Computed values

crystal & symmetry & system & functional & minimum optical phonon frequency ω_min at the Γ point (imaginary modes negative) [cm^-1] \\
\hline
K4LiInF8 & C2/m & - & PET-MAD-S 1.6 (machine-learned potential) & 39.03 \\
orthorhombic ruthenium ditelluride & - & uniaxial strain ∥ [100]: +2.4% & GGA-PBE & 97.63 \\
ordered ZnS₀.₅Te₀.₅ & R3m, rhombohedral & ε = +2.25% along [0001], all other strain components zero & MACE-MPA-0 (machine-learned potential) & 53.19 \\
In4ScAlN6 & P3m1 & - & GGA-PBEsol & 48.22 \\